Compound, Space group, Method, Remark, Result
orthorhombic In₂SnTeO₈, Cmmm, r2SCAN, -, high-frequency dielectric constant 4.18; ε_ion 7.66; optical index n 2.04; optical anisotropy Δn 0.138; below-gap reflectance 0.118; electronic part of the polarisability (αel) 18.3 Å³ per formula unit
BiCoSnO5, C2/c, r²SCAN+U and HSE06, has imaginary modes, high-frequency dielectric constant 5.26; optical index n 2.29; optical anisotropy Δn 0.205; below-gap reflectance 0.154; electronic part of the polarisability (αel) 15.0 Å³ per formula unit; highest polar longitudinal optical phonon frequency 736 cm^-1
GaAlCrF6, C2, HSE06, -, high-frequency dielectric constant 2.30; optical index n 1.52; optical anisotropy Δn 0.013; below-gap reflectance 0.042; electronic part of the polarisability (αel) 9.73 Å³ per formula unit
BeS, P63mc, HSE06, -, high-frequency dielectric constant 4.90; optical index n 2.21; optical anisotropy Δn 0.008; below-gap reflectance 0.143; electronic part of the polarisability (αel) 3.89 Å³ per formula unit
triclinic BaMoF₆, P1̄, HSE06, -, high-frequency dielectric constant 2.48; optical index n 1.57; optical anisotropy Δn 0.053; below-gap reflectance 0.050; electronic part of the polarisability (αel) 9.17 Å³ per formula unit
monoclinic Mg₃Se₂S, Cc, HSE06, -, high-frequency dielectric constant 4.10; optical index n 2.02; optical anisotropy Δn 0.001; below-gap reflectance 0.115; electronic part of the polarisability (αel) 18.0 Å³ per formula unit
Sc2GeSe4, Fd-3m, r²SCAN and r²SCAN+rVV10, -, high-frequency dielectric constant 13.2; ε_ion 8.21; optical index n 3.63; optical anisotropy Δn 0.000; below-gap reflectance 0.323; electronic part of the polarisability (αel) 34.1 Å³ per formula unit
monoclinic AgGaTeSe, Cc, r²SCAN and r²SCAN+rVV10, -, high-frequency dielectric constant 8.90; ε_ion 2.49; optical index n 2.98; optical anisotropy Δn 0.030; below-gap reflectance 0.248; electronic part of the polarisability (αel) 18.8 Å³ per formula unit
alpha-Ni2P2O7, P21/c, r²SCAN+U and HSE06, -, high-frequency dielectric constant 3.04; ε_ion 3.68; optical index n 1.74; optical anisotropy Δn 0.036; below-gap reflectance 0.074; electronic part of the polarisability (αel) 11.4 Å³ per formula unit
tetragonal Cu₂CrSe₄, I4̄2m, r²SCAN and r²SCAN+rVV10, -, high-frequency dielectric constant 11.0; ε_ion 0.68; optical index n 3.32; optical anisotropy Δn 0.395; below-gap reflectance 0.289; electronic part of the polarisability (αel) 28.1 Å³ per formula unit
trigonal WMoS₄, P3̄m1, r²SCAN and r²SCAN+rVV10, -, high-frequency dielectric constant 11.2; ε_ion 0.06; optical index n 3.34; optical anisotropy Δn 1.371; below-gap reflectance 0.291; electronic part of the polarisability (αel) 20.0 Å³ per formula unit
monoclinic ZnZrNb₂O₈, P2, HSE06, -, high-frequency dielectric constant 4.74; optical index n 2.18; optical anisotropy Δn 0.134; below-gap reflectance 0.137; electronic part of the polarisability (αel) 18.5 Å³ per formula unit
Mg3MnTe4, Pmn21, HSE06, -, high-frequency dielectric constant 5.20; optical index n 2.28; optical anisotropy Δn 0.030; below-gap reflectance 0.152; electronic part of the polarisability (αel) 36.7 Å³ per formula unit
hexagonal Sm₃WO₆(BO₃), P6₃, r2SCAN, -, high-frequency dielectric constant 4.15; ε_ion 10.4; optical index n 2.04; optical anisotropy Δn 0.023; below-gap reflectance 0.117; electronic part of the polarisability (αel) 21.4 Å³ per formula unit
MgMn3O7, R-3, HSE06, -, high-frequency dielectric constant 5.25; optical index n 2.29; optical anisotropy Δn 0.792; below-gap reflectance 0.154; electronic part of the polarisability (αel) 16.7 Å³ per formula unit
monoclinic KLiZnO₂, C2/m, r2SCAN, -, high-frequency dielectric constant 3.19; ε_ion 6.29; optical index n 1.79; optical anisotropy Δn 0.072; below-gap reflectance 0.080; electronic part of the polarisability (αel) 6.41 Å³ per formula unit